Simulation summary

Compound; Space group; Case; Method; Remark; Ca impurity formation energy, referenced to bulk Ca and bulk Ni [eV]
cubic trinickel silicide (Ni3Si); No. 221; Ca replacing Ni; optB86b-vdW on r2SCAN geometries; not checked against measurements; 2.66